First-principles data

We ran Slack's formula on r²SCAN's elastic constants on WAl2O6 (space group P-31m, trigonal) and found that its κL (Slack, 300 K) is 59.6 W/mK.

When rubidium hexachloroplumbate(IV) (space group Fm-3m, cubic) is calculated with Slack's formula on r²SCAN's elastic constants, the κL (Slack, 300 K) is 0.6 W/mK.